Simulation summary

Crystal	Symmetry	System	Functional	Ionisation energy [eV]
Mg$_{3}$SSe$_{2}$	Cc, no. 9	(010) face, 6.2 Å film	HSE06 hybrid DFT	6.53